Calculated properties

At the transition-state theory on HSE06-D3(BJ)//r2SCAN+rVV10 level, the reaction O-H* + Hf(NMe2)4 → O-Hf(NMe2)3* + HNMe2 (Hf(NMe2)4 = tetrakis(dimethylamido)hafnium) at a full inhibitor layer of CF3COOH (bound by CF3COOH + OH* → C2O2F3* + H2O; 3.4 per nm²) on amorphous SiO2 with 4.1 OH per nm² (1.45 nm² cell, gas at 10 Pa) (remark: not checked against measurements; from a constrained structure, not a true saddle; one patch of a glass that a learned potential made; the slab has a lower form; with estimated vibrations) shows a log10 of the net rate per site in s⁻¹, ignoring competing reactions (150 °C) of -13.1, a log10 of the net rate per site in s⁻¹, ignoring competing reactions (250 °C) of -11.7 and a log10 of the net rate per site in s⁻¹, ignoring competing reactions (350 °C) of -10.6. According to transition-state theory on rev-vdW-DF2//r2SCAN+rVV10, the reaction [C2H3O2]* + WF6 → F* + [C2H3O2]WF5 at a full inhibitor layer of acetic acid (bound by AcOH + NH2* → C2H3O2* + NH3; 4.3 per nm²) on a-Si₃N₄ surface bearing 4.3 NH₂ groups and 4.3 NH groups per nm² (1.16 nm² slab cell, gas phase at 10 Pa) (remark: not checked against measurements; a higher saddle may lie on the way; from a constrained structure, not a true saddle; its edge-sharing tetrahedra may be unusually reactive; one patch of a glass that a learned potential made; the by-product is still bonded; the slab has a lower form; with estimated vibrations) has a log10 of the net rate per site in s⁻¹, ignoring competing reactions (250 °C) of -10.4, a log10 of the net rate per site in s⁻¹, ignoring competing reactions (400 °C) of -8.1 and a log10 of the net rate per site in s⁻¹, ignoring competing reactions (550 °C) of -6.7. At the transition-state theory on r2SCAN+rVV10 level, the reaction [C4H9O3P]H* + HfCl4 → [C4H9O3P]HfCl3* + HCl at a full inhibitor layer of butylphosphonic acid (bound by BuPO3H2 + OH* → PC4H10O3* + H2O; 5.4 per nm²), less one molecule per cell, on amorphous Al₂O₃ surface with an OH density of 7.2 nm⁻² (1.11 nm² slab cell, gas phase at 10 Pa) (remark: not checked against measurements; a chelated product may be lower; one patch of a glass that a learned potential made; the reference layer relaxed to a lower form; the slab has a lower form; with estimated vibrations) shows a log10 of the net rate per site in s⁻¹, ignoring competing reactions (150 °C) of 2.0, a log10 of the net rate per site in s⁻¹, ignoring competing reactions (250 °C) of 1.5 and a log10 of the net rate per site in s⁻¹, ignoring competing reactions (350 °C) of 1.2. According to transition-state theory on optB88-vdW//r2SCAN+rVV10, the reaction OctPO3H2 → C8H18O3P* + H* (by C-H scission; OctPO3H2 = octylphosphonic acid) on clean Ru(0001) surface (1.57 nm² slab cell, gas phase at 10 Pa) (remark: r2SCAN+rVV10 missed its lab check on sticking probabilities; assumes that the H is carried off; crowded by its periodic images; with estimated vibrations) has a log10 of the net rate per site in s⁻¹, ignoring competing reactions (150 °C) of 3.4, a log10 of the net rate per site in s⁻¹, ignoring competing reactions (250 °C) of 4.2, a log10 of the net rate per site in s⁻¹, ignoring competing reactions (350 °C) of 4.2 and a log10 of the net rate per site in s⁻¹, ignoring competing reactions (450 °C) of 4.1. According to transition-state theory on r2SCAN+rVV10, the reaction HfCp2Cl2 → Hf(C5H5)2Cl* + Cl* (HfCp2Cl2 = dichlorobis(cyclopentadienyl)hafnium) at a full inhibitor layer of (dimethylamino)trimethylsilane (bound by SiMe3(NMe2) → SiC5H14N* + ½ H2; 2.0 per nm²), less one molecule per cell, on bare W(110) (1.48 nm² cell, gas at 10 Pa) (remark: not checked against measurements; the product can fall back, so it assumes a further step that takes 1 s; with estimated vibrations) has a log10 of the net rate per site in s⁻¹, ignoring competing reactions (150 °C) of 4.1, a log10 of the net rate per site in s⁻¹, ignoring competing reactions (250 °C) of 4.1 and a log10 of the net rate per site in s⁻¹, ignoring competing reactions (350 °C) of 3.0. According to transition-state theory on r2SCAN+rVV10, the reaction O-H* + Ru(tmm)(CO)3 → O-Ru(CO)3(tmm·H)* (Ru(tmm)(CO)3 = tricarbonyl(trimethylenemethane)ruthenium) at a full inhibitor layer of butanethiol (bound by BuSH + OH* → C4H9S* + H2O; 3.3 per nm²) on amorphous HfO₂ surface with an OH density of 6.7 nm⁻² (1.19 nm² slab cell, gas phase at 10 Pa) (remark: not checked against measurements; from a constrained structure, not a true saddle; one patch of a glass that a learned potential made; the product can fall back, so it assumes a further step that takes 1 s; the true top may be higher; with estimated vibrations) has a log10 of the net rate per site in s⁻¹, ignoring competing reactions (150 °C) of -25.7, a log10 of the net rate per site in s⁻¹, ignoring competing reactions (250 °C) of -23.5 and a log10 of the net rate per site in s⁻¹, ignoring competing reactions (350 °C) of -22.1.